DFT results

| Crystal | System | Functional | Remark | Result |
|---|---|---|---|---|
| the reaction Al(C2H5)Cl* → AlCl* + C2H5* on Al/Co-terminated CoAl(110) | - | optB88-vdW//rev-vdW-DF2 | the same calculation in rev-vdW-DF2 missed its lab check | activation barrier from the adsorbed reactant 0.40 eV |
| aqueous conversion of [Ge(H2SiO4)(OH)4]²⁻ (trigonal bipyramidal, singlet, ligand bound by 1 O, protonated at O ×2) to [GeO(H2SiO4)(OH)2]²⁻ (tetrahedral, singlet, ligand bound by 1 O, protonated at O ×2) | balanced by liquid water; ligand, in any protonation state: silicate | LC-ωPBE-D3(BJ)/SMD//B3LYP-D4 with no outer waters | not checked against measurements | standard Gibbs energy change at 25 °C 5.1 kJ/mol |
| O atom adsorbed on Ir(111) at a PF3 precoverage of 2.9 nm⁻² | 1.03 nm² cell | rev-vdW-DF2 | - | net Bader charge on the adsorbate -0.77 e; work function change on adsorption 0.03 eV; highest harmonic wavenumber of the adsorbate 496 cm-1 |
| amorphous In-Ga-Zn oxide (In:Ga:Zn = 1:2:1) | Ga atom (neighbours O at 1.87, 1.87, 1.90, 1.92 and 2.17 Å; nearest metal Zn at 3.08 Å; 4.19 Å from the defect) at an O vacancy (charge +1; the missing O was bonded to 3 Ga; nearest metals Ga at 1.7 Å, Ga at 2.7 Å, Ga at 3.2 Å, Zn at 3.3 Å and Zn at 3.4 Å) | r2SCAN | a learned potential made the glass; this form is never the stable one in HSE06 | net s spin on the atom (in its PAW sphere) 0.003 electrons; net p spin on the atom (in its PAW sphere) 0.000 electrons; net d spin on the atom (in its PAW sphere) 0.001 electrons |
| Ag at the Σ7 (321)[-111] symmetric tilt grain boundary in fcc Cu | 1.05 solute atoms per nm² | r2SCAN | this method missed its lab check | segregation energy from its most stable site in bulk Cu (negative if bound) (most stable site) -0.56 eV |
| clean TiN(100) surface | reaction Hf(NMe2)4 → C8H23HfN4* + H* (by C-H scission, on the surface's metal atoms; Hf(NMe2)4 = tetrakis(dimethylamido)hafnium) at a full inhibitor layer of butanethiol (bound by BuSH → C4H9S* + ½ H2; 5.6 per nm²), 1.78 nm² cell, gas at 10 Pa | transition-state theory on optB88-vdW//r2SCAN+rVV10 | not checked against measurements; from a constrained structure, not a true saddle; its electronic state is in doubt; the inhibitors move aside, over an unknown barrier; the reference layer relaxed to a lower form; with estimated vibrations | Arrhenius activation energy of the reaction from the adsorbed state (250 °C) 5.48 eV; log10 of the rate constant of the reaction from the adsorbed state in s⁻¹ (250 °C) -45.0 |
| diamond-cubic germanium | phosphorus interstitial | G0W0@r2SCAN + r2SCAN relaxation energies | an unsure finite-size correction; a lower state may be missing; spin-orbit coupling matters here, and is left out; a charge may not be stable; not converged with the cell's size; not checked against measurements | transition level above valence band (+1/0) 0.47 eV; transition level above valence band (0/-1) 0.59 eV |
| Mo(110), with half a layer of O in threefold hollows (2×1) | C atom (in CHO2; bonded to H and 2 O) of reacted HCOOH (split into CHO2 (on Mo) and H (on O)), coverage 0.89 per nm² | PBEsol ΔSCF on r2SCAN+rVV10 geometries | other products may be lower | core-level C 1s binding energy (from the Fermi level, calibrated to one measured line) 286.91 eV |
| a-InGaZnO4 | In atom (neighbours O at 2.11, 2.15, 2.17, 2.19 and 2.24 Å; nearest metal Zn at 3.13 Å; 2.07 Å from the defect) with the most spin in its sphere at an O vacancy (charge +1; the missing O was bonded to 3 In and 1 Ga; nearest metals In at 2.1 Å, In at 2.3 Å, Ga at 2.3 Å, In at 2.5 Å and Ga at 3.4 Å) | r2SCAN | a learned potential made the glass; it may ionize in a larger cell; this form is never the stable one in HSE06 | net s spin on the atom (in its PAW sphere) 0.043 electrons; net p spin on the atom (in its PAW sphere) 0.017 electrons; net d spin on the atom (in its PAW sphere) 0.003 electrons |
| (0001)-oriented α-Al2O3 with its surface hydroxylated to 15.3 bridging OH per nm² | N atom (in a molecule with no bond to the surface; bonded to 2 H and C; accepting an H bond from O) of intact adsorbed aniline, coverage 0.73 per nm² | r2SCAN ΔSCF on r2SCAN+rVV10 geometries | - | core-level N 1s binding energy (from the vacuum level of the adsorbate-free surface, calibrated to one measured line) 404.77 eV |
| free-standing (010) slab of antipolar orthorhombic (Pbca) Hf0.5Zr0.5O2 with 4 cation layers | indexed on a 10.0 × 5.2 × 5.1 Å cell, Hf and Zr in alternate planes, bare | r2SCAN+rVV10 | not checked against measurements | mean cation Bader charge in cation layer 1 (counted from the surface, mean of both faces) 2.58 e; mean cation Bader charge in cation layer 2 (counted from the surface, mean of both faces) 2.67 e |
| 4H-silicon carbide | hydrogen interstitial complexed with a phosphorus dopant on a silicon site, on the hexagonal site of Si, net spin 0 μB at charge +2 and 1 μB at charge +1, in a metastable form at charge +2 | DD-r2SCAN | one charge is never the lowest (negative U); the pair isn't bound at some charges; one vibration describes it poorly; such values missed their lab check | Huang Rhys factor (charge +2, from the geometry of charge +1) 11; effective phonon energy (charge +2, along the +2/+1 configuration coordinate) 121 meV; effective phonon energy (charge +1, along the +2/+1 configuration coordinate) 114 meV |